Computed values

optB88-vdW//rev-vdW-DF2 gives the reaction SiN(CH3)2* → N(CH3)2* + Si* on Mo/Si-terminated tetragonal MoSi2(110) (remark: the same calculation in rev-vdW-DF2 missed its lab check) an Ea from the adsorbed reactant of 0.59 eV.
r²SCAN+rVV10//rev-vdW-DF2 predicts that the reaction SiH2I2* → SiHI2* + H* on Si-terminated CoSi2(111) precovered with 3.4 (EtCp) per nm² (in-plane cell area 1.49 nm²) (remark: the same calculation in rev-vdW-DF2 missed its lab check on clean surfaces' barriers; the layer has a lower arrangement that the search missed; the barrier may be too low, as DFT didn't follow the whole path) has an Ea from the adsorbed reactant of 1.89 eV and a transition-state level on the energy profile, with the gas-phase reactant as zero of 1.38 eV.